{"formula": "δ-ZnCl2(100)", "case": "ligand transfer Cl* + Hacac → acac* + HCl, which hands acac to a top Zn atom (originally bonded to 4 Cl), 1.82 nm² cell", "xc": "r2SCAN+rVV10", "O-Zn separation at the saddle point (bond formed in the reaction) [Å]": 1.94, "H-Cl separation at the saddle point (bond formed in the reaction) [Å]": 1.40, "hydrogen-oxygen distance in the transition-state geometry, for the bond that breaks [Å]": 1.44, "chlorine-zinc distance in the transition-state geometry, for the bond that breaks [Å]": 4.12, "lower bound for the TS imaginary mode (magnitude) [cm^-1]": 223}